{"formula": "zincblende zinc sulphide", "sg": "No. 216", "case": "zinc-site palladium, with the pure elements as reservoirs", "xc": "rev-vdW-DF2 with HSE06 band edges", "remark": "not checked against measurements", "formation energy with Fermi level in mid gap [eV]": 2.76, "most stable charge with Fermi level in mid gap [e]": 0.00}
{"formula": "rutile magnesium fluoride", "sg": "No. 136", "case": "magnesium-site gold, with the pure elements as reservoirs", "xc": "rev-vdW-DF2 with HSE06 band edges", "remark": "not checked against measurements", "formation energy with Fermi level in mid gap [eV]": 9.88, "most stable charge with Fermi level in mid gap [e]": 0.00}